DFT results

1. ordered In₀.₅Ga₀.₅Se (P3m1): PBEsol+D3(BJ) average electron effective mass 0.09 m0
2. AgSbSe₂ (R3̄m): DFT-PBEsol average electron speed at the Fermi level 4.952 10⁵ m/s